G0W0@ωB97X-D3(BJ)//ωB97X-D3(BJ) gives gaseous SiHFClI (name: chlorofluoroiodosilane) (remark: not checked against measurements) an IE of occupied level 10, numbered from the top with degenerate levels merged of 22.0 eV, an IE of occupied level 11, numbered from the top with degenerate levels merged of 26.1 eV and an IE of occupied level 12, numbered from the top with degenerate levels merged of 37.8 eV.